HfMn4Zn (F-43m) was studied in HSE03, where its computed bandgap energy equals 0.00 eV.

rhombohedral RbAlBiH (R3m) was studied in DD-r2SCANH, where its computed bandgap energy equals 1.48 eV.

A two-dimensional crystal of cobalt(II) selenide (CoSe) (bilayer, 0° twist, Se at the hollow site) was studied in DFT (LDA), where its computed bandgap energy equals 0.00 eV.

Pd4CoNi (P4/nmm) was studied in DFT-HSE06, where its computed bandgap energy equals 0.00 eV.

Within DFT-PBEsol, hexagonal CuNi (P-6m2) (periodic 3/3 multilayer) is found to have a computed bandgap energy of 0.00 eV.

Within MS0, trigonal LiYbAg2P2 (P-3m1) (remark: doubtful: the gap is so narrow that the bands may be crossed or inverted; 4f levels left out) is found to have a computed bandgap energy of 0.11 eV.

monoclinic Co3Ni (C2/m) was studied in DFT-PBEsol, where its computed bandgap energy equals 0.00 eV.

Within r2SCAN+SOC, trigonal TiNbC (P3m1) (periodic 1/1 multilayer) is found to have a computed bandgap energy of 0.00 eV.

Within r2SCAN+D3(BJ), a two-dimensional crystal of CaMgSbI is found to have a computed bandgap energy of 1.90 eV.

chalcopyrite ZnSiAs2 (I-42d) was studied in DFT-r2SCAN, where its computed bandgap energy equals 1.43 eV. When ZnSiAs2 (I-42d) is measured, the band gap is 1.7 eV (chalcopyrite, 300 K, direct).

monoclinic TaAsP (Cm) was studied in DFT-r2SCAN, where its computed bandgap energy equals 0.00 eV.

trigonal ZrNbC (P3m1) (periodic 1/1 multilayer) was studied in HSEsol, where its computed bandgap energy equals 0.00 eV.

Within DFT-PBEsol, tetragonal La2ZrTiGe2 (P-4m2) is found to have a computed bandgap energy of 0.00 eV.

Within r2SCAN-L, Rh2PtAl4 (R-3m) is found to have a computed bandgap energy of 0.00 eV.

Within AM05, cubic IrSn2 (Fm-3m) is found to have a computed bandgap energy of 0.00 eV. As measured, it has a band gap of 0 eV (a metal, no gap).

A two-dimensional crystal of Po3Bi2 (bilayer, one layer rotated by 180°, Po directly above Po) was studied in HSE06+D3, where its computed bandgap energy equals 0.50 eV.

orthorhombic HfIrSi (Pnma) was studied in HISS, where its computed bandgap energy equals 0.00 eV. In experiments on it, the band gap is 0 eV (C37 (Co2Si type), a metal, no gap).

Within DFT-r2SCAN, orthorhombic TiMn2B (Cmcm) is found to have a computed bandgap energy of 0.00 eV.

monoclinic Zn2GaAl (C2/m) was studied in DFT-HSE06, where its computed bandgap energy equals 0.00 eV.

rhombohedral CaPdAlSi (R3m) was studied in DFT-PBEsol, where its computed bandgap energy equals 0.00 eV.

tetragonal MoWAg2CuAl3 (P4mm) (periodic 1/1 multilayer) was studied in DFT-r2SCAN, where its computed bandgap energy equals 0.00 eV.

Within DFT-r2SCAN, trigonal BaCaHg2Ge2 (P-3m1) (periodic 1/1 multilayer) is found to have a computed bandgap energy of 0.00 eV.

monoclinic HfMoTa2O8 (P2/m) (periodic 1/1 multilayer) was studied in HSE06+D3(BJ), where its computed bandgap energy equals 1.25 eV.

Within DFT-HSE06, orthorhombic Cu5Pt5InPb (Pmm2) (periodic 2/2 multilayer) is found to have a computed bandgap energy of 0.00 eV.